Computed values

| Compound | Case | Theory | Hirshfeld charge on the S atom [e] | Least positive Hirshfeld charge on one diethylamido ligand [e] | Most positive Hirshfeld charge on one diethylamido ligand [e] | Hirshfeld spin population on the S atom | Lowest Hirshfeld spin population on one diethylamido ligand | Highest Hirshfeld spin population on one diethylamido ligand |
|---|---|---|---|---|---|---|---|---|
| gaseous S(NEt2)2⁺ | doublet, cation of: bis(diethylamido)sulfur | ωB97X-D3(BJ) | 0.32 | 0.25 | 0.43 | 0.39 | 0.07 | 0.53 |